Calculated properties

transition-state theory on r2SCAN+rVV10 gives the reaction (O)2GaMe* + H2O → (O)2Ga(OH)* + CH4 (co-reactant's ligand exchange; following O-H* + GaMe3 → O-GaMe2* + CH4 and then O-H* + O-GaMe2* → (O)2GaMe* + CH4; the grafted Ga is bonded to two O of the surface) on OH-terminated amorphous SiO2 (4.1 OH nm⁻²) (cell area 1.45 nm²) (remark: this method missed its lab check on barriers; one patch of a glass that a learned potential made) a base-10 logarithm of the forward reaction rate (s⁻¹ per vacant site) for the gaseous reactant at 1 Torr and 300 °C of -2.4, a base-10 logarithm of the forward reaction rate (s⁻¹ per vacant site) for the gaseous reactant at 1 Torr and 400 °C of -1.6, a log_10 k(100 °C) for barrier crossing by the adsorbed reactant (k in s⁻¹) of -7.9, a log_10 k(200 °C) for barrier crossing by the adsorbed reactant (k in s⁻¹) of -3.5, a log_10 k(300 °C) for barrier crossing by the adsorbed reactant (k in s⁻¹) of -0.6 and a log_10 k(400 °C) for barrier crossing by the adsorbed reactant (k in s⁻¹) of 1.4.